Simulation summary

Task: estimate the DD-PBE0 on HSE06 geometries result for a Ge-on-N substitution in wurtzite AlN (charge +1, spin 1, about Cs symmetry, nucleus: Al with 3 N at 1.86 to 1.88 Å and 1 Ge at 2.28 Å, 2.28 Å from the atom with the most spin) (remark: the isotropic part lacks core polarization).
Answer: ²⁷Al Fermi contact coupling A_iso 0.61 MHz and ²⁷Al anisotropic hyperfine constant b (A∥ = a + 2b) 3.15 MHz

Task: estimate the DD-PBE0 on HSE06 geometries result for a pair made of the Al vacancy and a F-on-O substitution in α-Al₂O₃ in R3̄c, No. 167 (charge 0, spin 1, about C1 symmetry, nucleus: Al with 6 O at 1.85 to 1.99 Å, 1.86 Å from the atom with the most spin) (remark: the isotropic part lacks core polarization).
Answer: ²⁷Al Fermi contact coupling A_iso -10.2 MHz and ²⁷Al anisotropic hyperfine constant b (A∥ = a + 2b) 0.71 MHz